| Compound | Symmetry | Functional | Result |
|---|---|---|---|
| FeCoIrAl | F-43m | r2SCAN | ε_2^inter(0.5 eV) 26; ε_2^inter(0.75 eV) 13; ε_2^inter(1 eV) 11; ε_2^inter(1.25 eV) 5.1; ε_2^inter(1.5 eV) 8.5; ε_2^inter(2 eV) 25 |
| PtC10N2H8Cl2F2 | P-1 | r2SCAN+rVV10 | cohesive energy with SOC 4.89 eV atom⁻¹ |
| PdLi4GeO6 | C2, monoclinic | r2SCAN shifted to the HSE06 gap | refractive index in the long-wavelength limit 2.14; electronic dielectric constant 4.60; refractive index at 589 nm 2.23; zero-frequency electronic birefringence Δn(0) 0.171; birefringence (λ = 589 nm) 0.204; V-number 17 |
| lanthanum aluminum oxide (La4Al3O10) | I4/mmm, tetragonal | r2SCAN | intraband plasma frequency 1.58 eV; √⟨v_F²⟩ 2.71 ×10⁵ m/s; ρλ 66.1 ×10⁻¹⁶ Ω m²; ω_p,min 0.31 eV; ω_p,max 1.93 eV; resistivity scaling figure of merit ρλ for the best axis 45.3 ×10⁻¹⁶ Ω m² |